| Crystal | Space group | Functional | Remark | Ratio of a-axis electrical conductivity to relaxation time at 900 K without doping [×10¹⁸ per Ω m s] | Undoped conductivity σ along lattice vector c divided by scattering time τ at 900 K [×10¹⁸ per Ω m s] |
|---|---|---|---|---|---|
| CuTaO<sub>3</sub> | #148 | r2SCAN + spin-orbit coupling | The undoped crystal's own electrons and holes change the coefficient by 10 μV/K or more up to 10¹⁸ per cm³ at 900 K, and the second set's often at heavier doping and lower temperature too. Those values hang on the gap, and on giving electrons and holes the same relaxation time. r2SCAN usually makes a gap too narrow. HSE06 gives these bands a gap of 2.93 eV; The holes are so heavy that they may hop rather than move in bands, which the calculation assumes | 0.0018 | 0.00074 |